LDA gives Be3ZnSe4 in P-43m (at 10 GPa) a mean clamped-ion dielectric constant of 6.528, a n∞ (orientational average) of 2.555 and a birefringence Δn (ne − no) of 0.000.
PBEsol predicts that CdZn5S4Se2 in No. 156 (applied [0001]–[11-20] shear of +6.75%) (remark: doubtful) has a mean clamped-ion dielectric constant of 6.625 and a n∞ (orientational average) of 2.574.
PBEsol gives KTlSSe in I212121 (remark: doubtful) a mean clamped-ion dielectric constant of 6.141 and a n∞ (orientational average) of 2.478.
r2SCAN+D3(BJ) gives Cd4Al2PNO4 in No. 8 (remark: doubtful) a mean clamped-ion dielectric constant of 5.902 and a n∞ (orientational average) of 2.429.
AM05+U predicts that BeCdSSe in No. 26 has a mean clamped-ion dielectric constant of 6.297 and a n∞ (orientational average) of 2.509.
EV93 predicts that KRbTl2O2 in No. 8 ((010) plane strained biaxially by -2.4%) has a mean clamped-ion dielectric constant of 4.765 and a n∞ (orientational average) of 2.183.
SG4 predicts that BaSrZnTeO6 in No. 8 (remark: doubtful) has a mean clamped-ion dielectric constant of 4.588 and a n∞ (orientational average) of 2.142.
r2SCAN+D3(BJ) gives Fr2Cu2TiTe4 in No. 21 a mean clamped-ion dielectric constant of 6.734 and a n∞ (orientational average) of 2.595.
r2SCAN+D3(BJ)-ATM predicts that Na2Li2HfO4 in C2/m has a mean clamped-ion dielectric constant of 3.011 and a n∞ (orientational average) of 1.735.
PBEsol gives CsKRb2Li4Te4 in No. 107 a mean clamped-ion dielectric constant of 4.671, a n∞ (orientational average) of 2.161 and a birefringence Δn (ne − no) of -0.088.
AK13 predicts that Na8SF6 in No. 148 has a mean clamped-ion dielectric constant of 1.788, a n∞ (orientational average) of 1.337 and a birefringence Δn (ne − no) of 0.001.
PBEsol predicts that Mg3CdTeS3 in No. 160 has a mean clamped-ion dielectric constant of 5.114, a n∞ (orientational average) of 2.261 and a birefringence Δn (ne − no) of 0.028.